ZrPtO4 (I41md, No. 109) by SCAN => orientationally averaged effective hole mass (harmonic average) 1.556 mₑ